Calculated properties

According to SOGGA, a (100) slab of NiSr₂H₅ in I4mm, No. 107 (thickness t = 5.2 Å) has a N(E) within ~0.2 eV of EF of 0.328 states/eV per atom.
According to vdW-DF-C09, the (100) surface of HfNb2Si2 in P4/mbm (3.4 Å film) has a N(E) within ~0.2 eV of EF of 1.541 states/eV per atom.
At the rVV10 level, BaMg2Ge2 in I4/mmm shows a N(E) within ~0.2 eV of EF of 0.367 states/eV per atom.
According to PBEsol, a (110) slab of ZnRhScMg in F4̄3m, No. 216 (thickness t = 4.5 Å) has a N(E) within ~0.2 eV of EF of 1.013 states/eV per atom.
According to r²SCAN, Ga₂Co₄Ca₃ in C2/m, No. 12 has a N(E) within ~0.2 eV of EF of 0.416 states/eV per atom, a spin polarisation of the electronic states near the Fermi level of -1.20 % and a maximum atom-resolved spin moment of 1.506 μ_B.
According to mBEEF, a (110) slab of AgPd₂Sb in Fm3̄m, No. 225 (thickness t = 6.8 Å) (remark: doubtful) has a N(E) within ~0.2 eV of EF of 0.461 states/eV per atom.
At the r2SCAN+rVV10 level, the (001) surface of Pt2Ni in I41/amd (17.1 Å film) shows a N(E) within ~0.2 eV of EF of 1.087 states/eV per atom, a spin polarisation of the electronic states near the Fermi level of -57.56 % and a maximum atom-resolved spin moment of 1.051 μ_B.
According to PBEsol, a (101̄0) slab of NiCoGe in P6̄2m, No. 189 (thickness t = 11.4 Å) (remark: doubtful) has a N(E) within ~0.2 eV of EF of 1.033 states/eV per atom, a spin polarisation of the electronic states near the Fermi level of -31.76 % and a maximum atom-resolved spin moment of 1.205 μ_B.
According to r²SCAN, a (111) film of Ti6Al2C (about 14 Å thick (on the ordered crystal's own axes)) has a N(E) within ~0.2 eV of EF of 0.829 states/eV per atom, a spin polarisation of the electronic states near the Fermi level of -34.37 % and a maximum atom-resolved spin moment of 0.665 μ_B.
At the r2SCAN+D3(BJ)-ATM level, a (101̄0) slab of SnPd₂Ca in P6₃/mmc, No. 194 (thickness t = 11.8 Å) shows a N(E) within ~0.2 eV of EF of 0.528 states/eV per atom.
According to PBEsol, a (110) slab of In₄Rh₅Nb in P4/mmm, No. 123 (thickness t = 8.6 Å) has a N(E) within ~0.2 eV of EF of 0.694 states/eV per atom.
At the HSE06 level, a (010) slab of Zn₄Pd₃Mg₂ in C2/m, No. 12 (thickness t = 7.8 Å) shows a N(E) within ~0.2 eV of EF of 0.231 states/eV per atom.
According to r²SCAN, the (001) surface of LaNiSnSi in Cmcm (4.3 Å film) has a N(E) within ~0.2 eV of EF of 0.943 states/eV per atom.
According to r2SCAN+D3(BJ)-ATM, a (110) slab of RuMo₂Ti₂ in I4/mmm, No. 139 (thickness t = 4.4 Å) has a N(E) within ~0.2 eV of EF of 1.131 states/eV per atom.
According to optPBE-vdW, Sc₃As₂S in P3̄m1, No. 164 has a N(E) within ~0.2 eV of EF of 0.325 states/eV per atom.
According to HSE03, a (100) slab of Pt₃Nb (approximately 9 Å thick, with Pd on the outermost Pt sites) has a N(E) within ~0.2 eV of EF of 0.617 states/eV per atom.
According to r²SCAN, a (001) slab of Sc₅SbTe₄ in I4/m, No. 87 (thickness t = 8.7 Å) has a N(E) within ~0.2 eV of EF of 0.668 states/eV per atom.
According to HSE06, a (110) slab of CrWNb₂C₂ in P4mm, No. 99 (thickness t = 11.1 Å) has a N(E) within ~0.2 eV of EF of 0.381 states/eV per atom.
At the HSE06 level, the (10-10) surface of V2Mo3Cr4 in P-3m1 (7.3 Å film) shows a N(E) within ~0.2 eV of EF of 0.591 states/eV per atom.
At the r2SCAN+rVV10 level, a (112̄0) slab of AlNbZrC in P6̄m2, No. 187 (thickness t = 4.8 Å) shows a N(E) within ~0.2 eV of EF of 0.575 states/eV per atom.
At the HISS level, a 2D slab of TiTe in P4/nmm, No. 129 (number of layers: 4) shows a N(E) within ~0.2 eV of EF of 0.391 states/eV per atom.
According to HSEsol+SOC, a (101̄0) slab of Mo₅Ta in P3̄m1, No. 164 (thickness t = 15.5 Å) (remark: doubtful) has a N(E) within ~0.2 eV of EF of 0.508 states/eV per atom.
At the r²SCAN level, a (112̄0) slab of ZnMgSr in P6̄m2, No. 187 (thickness t = 7.2 Å) (remark: doubtful) shows a N(E) within ~0.2 eV of EF of 0.763 states/eV per atom.
At the r²SCAN level, Ni₅Mn in Cmmm, No. 65 shows a N(E) within ~0.2 eV of EF of 0.665 states/eV per atom, a spin polarisation of the electronic states near the Fermi level of -56.47 % and a maximum atom-resolved spin moment of 3.616 μ_B.
At the r²SCAN level, the (100) surface of La4In2O in I4/mmm (4.9 Å film) shows a N(E) within ~0.2 eV of EF of 0.871 states/eV per atom.
At the PBEsol level, a (110) slab of ZnRhHfSc in P4mm, No. 99 (thickness t = 9.1 Å) shows a N(E) within ~0.2 eV of EF of 0.705 states/eV per atom.
At the r²SCAN level, a (112̄0) slab of SnZnIrSr in R3m, No. 160 (thickness t = 8.8 Å) shows a N(E) within ~0.2 eV of EF of 0.355 states/eV per atom.
At the PBEsol level, a (101) slab of ZnAg₂Ca₃ in P4/mmm, No. 123 (thickness t = 13.8 Å) shows a N(E) within ~0.2 eV of EF of 0.656 states/eV per atom.
At the r2SCAN+SOC level, a (101̄0) slab of Bi₂GaHf₆ in P6̄2m, No. 189 (thickness t = 13.1 Å) shows a N(E) within ~0.2 eV of EF of 0.843 states/eV per atom.
At the r²SCAN level, the (110) surface of Ag2CuAl in P4mm (6.4 Å film) shows a N(E) within ~0.2 eV of EF of 0.362 states/eV per atom.
At the optB88-vdW level, a (100) slab of Nb₂TaC₃ in P4/nmm, No. 129 (thickness t = 4.7 Å) shows a N(E) within ~0.2 eV of EF of 0.648 states/eV per atom.
At the LDA level, a (101) slab of WNbTa₄ in P4/mmm, No. 123 (thickness t = 9.3 Å) shows a N(E) within ~0.2 eV of EF of 1.191 states/eV per atom.